ordered YGa₀.₇₅Al₀.₂₅ (Pmm2, No. 25) was studied in PBEsol, where its density of states within about 0.4 eV of the Fermi energy equals 0.874 states/eV per atom.

NbK₂RbO₄ (I-42m, No. 121) was studied in PBEsol, where its conduction-band effective mass equals 0.60 m_e.

Within HSE06, the (100) surface of AlIn₄P₄As (I-4m2, No. 119) (film thickness 8.3 Å) is found to have a theoretical band-gap energy of 1.76 eV.

Ag-site Sn in Ag₃NO₃Se (R3c, No. 161) (substituted fraction x = 1/12) was studied in r²SCAN, where its lattice parameter a equals 8.568 Å, its length of lattice vector c equals 11.29 Å, its mean distance between the dopant and its 2 nearest neighbours equals 2.307 Å and its relative change in volume per atom equals 1.329 %.

P-site As (site 4 of 4) in GaIn₂BP₄ (Pm, No. 6) (substituted fraction x = 1/16) was studied in PBEsol, where its substitution energy E_sub equals -0.16 eV.

Within r²SCAN, Nb3ZnMgIn (I4/mmm) is found to have a V/N of 17.9 Å3/atom.

Within r²SCAN, zirconium trisulfide (P2₁/m, No. 11) is found to have a theoretical max. energy gap near EF of 1.484 eV and a theoretical electronic gap between occupied and empty levels of 1.484 eV. Experimentally, ZrS3 (P21/m) has an optical gap of 2.2 eV (ZrSe3 type, optical absorption).

Within PBEsol+DMFT, Al₂Rh₂Ge (P-3m1, No. 164) is found to have a largest lasting magnetic moment of any d shell in the paramagnetic regime of 0.002 μB, a largest instantaneous d-shell moment m_inst of 1.131 μB and a quasiparticle mass enhancement of 1.049.

The (100) surface of SnSrLi₂Se₄ (I-42m, No. 121) (film thickness 7.0 Å) was studied in TASK, where its ionization potential (IP) equals 6.70 eV.

Co2Pd3Si10 (Immm) was studied in revTPSS (remark: doubtful: it includes the strain energy of another functional's geometry), where its E_form equals -0.36 eV atom⁻¹.

Mo₃S₅Se (P3m1, No. 156) was studied in HSE06, where its theoretical max. energy gap near EF equals 1.083 eV and its theoretical electronic gap between occupied and empty levels equals 1.083 eV.

Within PBEsol, Mg-site In in ordered Mg₀.₅Hg₀.₅O (R-3m, No. 166) (substituted fraction x = 1/13) is found to have a theoretical max. energy gap near EF of 1.869 eV and a theoretical electronic gap between occupied and empty levels of 0.000 eV.